DFT results

At the r2SCAN meta-GGA level, cubic SrTiO$_3$ (Pm-3m) with Y/(Y+Sr) = 3.7% (6.2×10²⁰ cm⁻³) (periodic array of neutral dopants, at the undoped r2SCAN lattice) (remark: not checked against measurements; forms that distort the whole host were lower) shows a change in the Fermi level's height above the CBM on including SOC (rigid bands of the undoped host filled with as many electrons) of 0.009 eV.

According to r2SCAN meta-GGA, GaAlAs$_2$ (space group P-4m2) in which Mg replaces 6.25% of the Ga atoms (6.8×10²⁰ cm⁻³) (ordered alloy, periodic array of neutral dopants, at the undoped r2SCAN lattice) (remark: not checked against measurements) has a Δ(E$_V$ − E$_F$) due to SOC for the undoped host with rigid bands at the same hole concentration p of 0.087 eV.